Simulation summary

Ba₂(ClO₂)₄·7H₂O (C2/c, no. 15)
functional: r²SCAN+rVV10
electron mass within layers: 5.4 m_e
electron density of states mass: 5.3 m_e
effective density of conduction states at 300 K: 3.1e+20 per cm³
distance to the next conduction band: 0.06 eV
hole mass: 4.1 m_e
hole mass within layers: 2.7 m_e

Al2Se2S (C2/m)
functional: r²SCAN+rVV10
electron mass within layers: 0.40 m_e
electron density of states mass: 1.6 m_e
effective density of conduction states at 300 K: 5.2e+19 per cm³
distance to the next conduction band: 1.21 eV
hole mass: 1.2 m_e
hole mass within layers: 1.8 m_e

ZrSnSe₄ (Imm2, no. 44)
functional: r²SCAN+rVV10
electron mass within layers: 0.27 m_e
electron density of states mass: 3.0 m_e
effective density of conduction states at 300 K: 1.3e+20 per cm³
distance to the next conduction band: 0.46 eV
hole mass: 0.60 m_e
hole mass within layers: 1.0 m_e

MnGeS₄ (C2/m, no. 12)
functional: r²SCAN+rVV10
electron mass within layers: 0.54 m_e
electron density of states mass: 1.6 m_e
effective density of conduction states at 300 K: 5.3e+19 per cm³
distance to the next conduction band of its spin: 0.64 eV
hole mass: 0.86 m_e
hole mass within layers: 3.4 m_e

C₅H₈O₅Zn (P2₁/c, no. 14)
functional: r²SCAN+rVV10
electron mass within layers: 18 m_e
electron density of states mass: 10 m_e
effective density of conduction states at 300 K: 8.1e+20 per cm³
distance to the next conduction band: 0.00 eV
hole mass: 11 m_e
hole mass within layers: 10 m_e

LiPtBr₄ (P2₁/c, no. 14)
functional: r²SCAN+rVV10
electron mass within layers: 6.0 m_e
electron density of states mass: 8.1 m_e
effective density of conduction states at 300 K: 5.8e+20 per cm³
distance to the next conduction band of its spin: 0.00 eV
hole mass: 9.8 m_e
hole mass within layers: 7.7 m_e

AgSeF5 (Pnma)
functional: r²SCAN+rVV10
electron mass within layers: 1.5 m_e
electron density of states mass: 1.4 m_e
effective density of conduction states at 300 K: 4.2e+19 per cm³
distance to the next conduction band: 0.06 eV
hole mass: 15 m_e
hole mass within layers: 9.8 m_e

Np(HPO₃)₂ (C2/m, no. 12)
functional: r²SCAN+rVV10
electron mass within layers: 6.6 m_e
electron density of states mass: 16 m_e
effective density of conduction states at 300 K: 1.5e+21 per cm³
distance to the next conduction band of its spin: 0.10 eV
hole mass: 7.0 m_e
hole mass within layers: 4.6 m_e

C₇H₄AgBrO₃ (P2₁/c, no. 14)
functional: r²SCAN+rVV10
electron mass within layers: 7.8 m_e
electron density of states mass: 6.9 m_e
effective density of conduction states at 300 K: 4.5e+20 per cm³
distance to the next conduction band: 0.00 eV
hole mass: 6.4 m_e
hole mass within layers: 6.3 m_e

SrSb₂F₁₀ (Cc, no. 9)
functional: r²SCAN+rVV10
electron mass within layers: 1.5 m_e
electron density of states mass: 1.6 m_e
effective density of conduction states at 300 K: 5.1e+19 per cm³
distance to the next conduction band: 0.16 eV
hole mass: 8.5 m_e
hole mass within layers: 5.7 m_e

Sb4(P2Se6)3 (P21/c)
functional: r²SCAN+rVV10
electron mass within layers: 0.74 m_e
electron density of states mass: 1.6 m_e
effective density of conduction states at 300 K: 5.1e+19 per cm³
distance to the next conduction band: 0.00 eV
hole mass: 2.1 m_e
hole mass within layers: 1.9 m_e

CuGa₂(SeO₃)₄ (P2₁/c, no. 14)
functional: r²SCAN+rVV10
electron mass within layers: 50 m_e
electron density of states mass: 9.4 m_e
effective density of conduction states at 300 K: 7.2e+20 per cm³
distance to the next conduction band of its spin: 0.15 eV
hole mass within layers: 36 m_e
hole density of states mass: 14 m_e